Calculations on a (001)-oriented Pb$_4$SSe$_3$ surface [P2$_1$/m, No. 11] (12.1 Å thick film) with HISS yield a calculated direct band gap of 1.748 eV. With r²SCAN, we obtain for La6SeSO6 [R3] a conduction-band effective mass of 0.78 m_0. Calculations on CuPS3 [C2/m] with r²SCAN yield an atomic volume of 21 Å³/atom. Calculations on ScZrSe$_3$ [P$\bar{6}$c2, No. 188] with r²SCAN yield a near-Fermi-level density of states (DOS, window half-width ≈ 0.4 eV) of 0.280 states/eV per atom, a Hill shear modulus of 36.08 GPa, a VRH Young's modulus of 86.18 GPa, an elastic stiffness c11 of 78.87 GPa, an elastic stiffness c12 of 25.14 GPa and an elastic stiffness c13 of 21.83 GPa. With GGA-PBEsol, we obtain for the (100) surface of Cu2SiSSe2 [Cmc21] (11.4 Å film) a surface formation energy of 0.2 J/m^2. With GGA-PBEsol, we obtain for Ba incorporated on the Cs sublattice (Ba$_\text{Cs}$) in CsTe [Pbam, No. 55] (6.25% Ba-doped) a calculated maximum bandgap in the neighbourhood of the Fermi energy of 0.838 eV and a calculated HOMO-LUMO energy gap ΔE$_{HL}$ of 0.000 eV. Calculations on Na$_2$Li$_2$PbSb$_2$ [R$\bar{3}$m, No. 166] with HSE yield an E$_{form}$ of -0.5 eV/atom. Calculations on a (10$\bar{1}$0)-oriented V$_6$Au surface [R$\bar{3}$, No. 148] (6.4 Å thick film) with GGA-PBEsol yield a surface formation energy of 2.5 J/m^2. Calculations on a neutral Al antisite on the Fe site (Al$_\text{Fe}$) in FeCo$_3$Al$_2$ [P4/mmm, No. 123] (24-atom supercell) with HSE yield a near-Fermi-level density of states (DOS, window half-width ≈ 0.4 eV) of 0.197 states/eV per atom, a spin polarisation of the electronic states near the Fermi level of 20.58 %, a total spin moment m$_s$ of the cell of 17.73 Bohr magnetons and a largest local spin magnetic moment μ$_{spin}$ of 3.260 Bohr magnetons. Calculations on Sn$_5$As$_4$P [I4/mmm, No. 139] with r2SCAN-L (remark: doubtful) yield a near-Fermi-level density of states (DOS, window half-width ≈ 0.2 eV) of 0.418 states/eV per atom. Calculations on the (110) surface of HfZr4Zn [P4/mmm] (8.9 Å film) with r²SCAN yield a mean NN distance of 2.942 Å, a film thickness (nucleus to nucleus) of 7.034 Å and a minimum atomic pair distance r$_{min}$ of 2.846 Å. Calculations on the (11-20) surface of Y3AsS2 [P-3m1] (9.8 Å film) with LDA yield a near-Fermi-level density of states (DOS, window half-width ≈ 0.2 eV) of 0.568 states/eV per atom.